Simulation summary

## m-hafnium oxide, N–C defect pair (N_O–C_O), ground-state structure at each charge state q
HSE06 hybrid DFT results
remark: not checked against measurements
lowest eigenvalue of the elastic dipole tensor in charge state +3, with the Fermi level at the VBM (positive for lattice expansion): 2.1 eV
intermediate principal component of the defect elastic dipole in charge state +3, Fermi energy at the valence-band maximum, positive for a defect that expands the host: 8.9 eV
largest elastic dipole eigenvalue at charge +3, Fermi energy at the valence-band maximum (positive if the lattice expands): 13.1 eV

## 4H-silicon carbide, F–F defect pair (F_i–F_C), ground-state structure at each charge state q
HSE06 hybrid DFT results
remark: not checked against measurements
lowest eigenvalue of the elastic dipole tensor in charge state +1, with the Fermi level at the VBM (positive for lattice expansion): 10.8 eV
intermediate principal component of the defect elastic dipole in charge state +1, Fermi energy at the valence-band maximum, positive for a defect that expands the host: 13.7 eV
largest elastic dipole eigenvalue at charge +1, Fermi energy at the valence-band maximum (positive if the lattice expands): 23.3 eV